When the (100) surface of magnesium zinc sulfide (MgZn3S4) [Pmn2_1] (9.6 Å thick) is calculated with DFT (PBEsol), the electron affinity is 3.4 eV.
When a neutral vacancy on the Hf sublattice in HfZrCN [P3m1] (36-atom supercell, referenced to the pure elements) is calculated with DFT (PBE) (remark: doubtful: it includes the strain energy of another functional's geometry), the formation energy is 6.3 eV.
When Zr substituting for Ta (3-fold site) in Ta2NbN3 [P-6] (16.7% Zr) is calculated with rev-vdW-DF2, the density of states N(E) averaged over approximately E_F ± 0.4 eV is 0.118 states/eV per atom.
We ran DFT (PBE) on a (100) film of AgAl3 (about 10 Å thick ({111} on the underlying cubic axes), with Mg for the outermost Al) and found that its WF is 3.9 eV.
We ran RPBE+D3 on a 2D form of GeSe2 [P-3m1] (3 layers thick) and found that its density of states N(E) averaged over approximately E_F ± 0.2 eV is 0.221 states/eV per atom.
We ran r²SCAN+D3(BJ)-ATM on Sc2TaNbO8 [Cmmm] and found that its cell volume per atom is 12 A^3/atom.
We ran MACE-MPA-0 (machine-learned potential) on V2NbTe6 [C2/m] and found that its heat of formation is -0.4 eV atom⁻¹.
We ran DFT (PBEsol) on GaAlO3 [R32] and found that its cell volume per atom is 9 A^3/atom.